{"formula": "tetragonal Rh₂CrSn(112) surface", "sg": "I4/mmm, No. 139", "case": "Rh₂CrSn-terminated, with Rh₂CrSn beneath", "xc": "r2SCAN", "mean tensile surface stress (τ_11 + τ_22)/2 [N/m]": 2.3}
{"formula": "orthorhombic NbRhP(210) surface", "sg": "Pnma, No. 62", "case": "P-terminated, with Nb beneath", "xc": "r2SCAN", "perpendicular relaxation of the outermost phosphorus atoms away from the slab's central plane [Å]": -0.03}
{"formula": "triclinic Nb₂Se₉", "sg": "P1̄, No. 2", "case": "Nb vacancy, atomic position 2i: 0.41, 0.4, 0.36", "xc": "r2SCAN+rVV10 with HSE06 band edges", "remark": "further charges may be stable", "zero-phonon line energy E_ZPL for capture of an electron by the defect with charge 0 [eV]": 0.78, "Franck-Condon shift d_FC for capture of an electron by a center of charge 0 [eV]": 0.13, "free-to-bound emission peak (radiative electron capture, initial q = 0) [eV]": 0.65, "luminescence band width at 300 K for capture of an electron by the defect with charge 0 [eV]": 0.19}
{"formula": "tetragonal Y₄SnTe₃(001) surface", "sg": "I4/mmm, No. 139", "case": "Y-terminated, with 2 Te beneath and, on the other side, Y₂SnTe-terminated, with Y beneath", "xc": "r2SCAN+rVV10", "averaged surface energy E_surf [J/m2]": 0.67, "azimuthally averaged mean surface stress (tensile > 0) [N/m]": 1.4}
{"formula": "rhombohedral Tl₂CeBr₆", "sg": "R3̄, No. 148", "xc": "r2SCAN+rVV10", "E_exf per unit area [meV/Å^2]": 13.4, "E_exfol/atom [meV/atom]": 77, "single-layer ionization energy (IE) [eV]": 7.21}
{"formula": "columbite copper niobate(100) surface", "case": "terminated by a half-occupied layer of Cu, with O beneath", "xc": "r2SCAN", "energy of filled surface states above the top of the valence band [eV]": 0.31, "mean tensile surface stress (τ_11 + τ_22)/2 [N/m]": -2.0}
{"formula": "orthorhombic Li₄CaB₁₀O₁₆(OH)₄", "sg": "Pnc2, No. 30", "case": "O vacancy, Wyckoff 4c, x = 0.39, y = 0.09, z = 0.06", "xc": "r2SCAN with HSE06 band edges", "remark": "further charges may be stable", "(0/+2) thermodynamic transition level above the valence band edge [eV]": 3.19, "(0/+2) thermodynamic transition level below the conduction band edge [eV]": 3.66}
{"formula": "Hf₀.₆₂₅Sn₀.₃₇₅O₂", "sg": "Pbcn, No. 60", "case": "disordered solid solution", "xc": "HSE06", "calculated bandgap energy [eV]": 5.04}